Calculated properties

[SOGGA11] monoclinic Ni2Si3SnSr2 (Cm, #8) (remark: doubtful: it includes the strain energy of another functional's geometry): energy of mixing from SrNiSi2 and SrNiSn2 in the Cmcm structure = 26.19 meV/atom
[AM05] monoclinic Ni4SiSn7Sr4 (Cm, #8) (remark: doubtful: it includes the strain energy of another functional's geometry): energy of mixing from SrNiSi2 and SrNiSn2 in the Cmcm structure = 21.61 meV/atom